Computed values

[GGA-PBEsol] trigonal TiNbC [P-3m1], P-3m1 ordered phase, 12% dissimilar pairs: energy of formation = -0.61 eV per atom
[RPA@r2SCAN] rhombohedral In2CoNiBi2 [R3m]: energy of formation = 0.03 eV per atom
[GGA-PBEsol] SrCaFeGeO6 [P42/mmc]: energy of formation = -2.18 eV per atom
[MS-B86bl] tetragonal NiFe [P42/mmc], starting symmetry: Pmmm (remark: doubtful: it includes the strain energy of another functional's geometry): energy of formation = -0.08 eV per atom
[vdW-DF3-opt2] monoclinic Au3Sc3S3Te2Se [Cm] (remark: doubtful: it includes the strain energy of another functional's geometry): energy of formation = -0.99 eV per atom
[MACE-MPA-0 (machine-learned potential)] hexagonal TaNbCo4 [P-6m2]: energy of formation = -0.20 eV per atom
[GGA-PBEsol] monoclinic Ni4Co4Si3Ge [Pm]: energy of formation = -0.49 eV per atom
[N12] CaSbSe3 [R-3] (remark: doubtful: it includes the strain energy of another functional's geometry): energy of formation = -0.71 eV per atom
[HSE] CrTa4VB6 [P2/m]: energy of formation = -0.50 eV per atom
[HSE] rhombohedral SrSnS2 [R-3m] (remark: doubtful: it includes the strain energy of another functional's geometry): energy of formation = -1.30 eV per atom
[SevenNet-0 (machine-learned potential)] trigonal Hf6C2B [P-31c]: energy of formation = -0.60 eV per atom
[PET-OMat-S (machine-learned potential)] triclinic Au5AsS4 [P-1] (remark: doubtful: it relaxed to a cell whose proportions differ from the given one's by over 8%): energy of formation = 0.04 eV per atom
[MACE-MPA-0 (machine-learned potential)] rhombohedral Y3AlTe6 [R-3]: energy of formation = -1.15 eV per atom
[r²SCAN] tetragonal In4GaP4As [I-4m2]: energy of formation = -0.38 eV per atom
[PET-OMat-S (machine-learned potential)] cubic TiV15 [Pm-3m]: energy of formation = 0.02 eV per atom
[r²SCAN] monoclinic Sc6InGaN8 [C2]: energy of formation = -1.64 eV per atom